With GGA-PBE, we obtain for a slab cut parallel to the (010) plane of Ga3Sn (~8 Å thick, indexed on the ordered crystal's axes) an a of 4.575 Å, a cell parameter along the b axis of 7.746 Å, an average distance from each atom to its closest neighbor of 2.607 Å and a z_max − z_min of the atomic positions of 5.188 Å.